First-principles data

Crystal & Symmetry & System & Functional & Remark & Result \\
\hline
HfZrN2 & P-6m2 & - & PBE & - & DOS within ~0.2 eV of EF 0.265 states/eV per atom \\
YMoSe3 & P3m1 & +1.5% uniaxial strain along [11-20] & PBE+D3(BJ) & - & DOS within ~0.2 eV of EF 0.506 states/eV per atom; spin polarization ratio near the Fermi energy -1.08 %; largest single-site spin moment (m_max) 1.098 μB; E_strain 0.859 meV per atom; uniaxial stress (+ tensile, − compressive) 0.635 GPa \\
hexagonal Ga1 Sc2 & #194 & - & LDA & - & DOS within ~0.2 eV of EF 1.456 states/eV per atom \\
CsCl-type PdLi & Pm-3m & +2% biaxial strain in the (001) plane & LDA & - & DOS within ~0.2 eV of EF 0.336 states/eV per atom; mean Fermi speed 7.755 10⁵ m/s; E_strain 3.055 meV per atom; average in-plane stress (σxx + σyy)/2 (tensile > 0) 2.223 GPa \\
hexagonal Cu1 Ni1 & #187 & - & PBEsol & doubtful & DOS within ~0.2 eV of EF 0.829 states/eV per atom \\
rhombohedral C3 Ge2 Pb5 & #160 & under 2 GPa & PBE & - & DOS within ~0.2 eV of EF 0.293 states/eV per atom \\
Ag4PdCoSn2 & Pm & - & PW91 & - & DOS within ~0.2 eV of EF 0.568 states/eV per atom; spin polarization ratio near the Fermi energy -30.77 %; largest single-site spin moment (m_max) 1.134 μB \\
tetragonal Se5 Ta1 V1 & #107 & under 1.5 GPa & vdW-DF-cx & - & DOS within ~0.2 eV of EF 0.628 states/eV per atom; spin polarization ratio near the Fermi energy 3.85 %; largest single-site spin moment (m_max) 0.124 μB \\
monoclinic Ge2 Pd3 Pt1 Si2 & #6 & under 2 GPa & LDA & - & DOS within ~0.2 eV of EF 0.245 states/eV per atom \\
rhombohedral Ag1 In2 & #160 & - & LDA & - & DOS within ~0.2 eV of EF 0.360 states/eV per atom \\
hexagonal Au1 O2 Pb1 & #194 & +1.6% strain applied along the [0001] axis & PBEsol+SOC & - & DOS within ~0.2 eV of EF 0.369 states/eV per atom \\
antiperovskite Cu3PdN & - & -1.5% biaxial strain parallel to (110) & rSCAN & - & DOS within ~0.2 eV of EF 0.091 states/eV per atom \\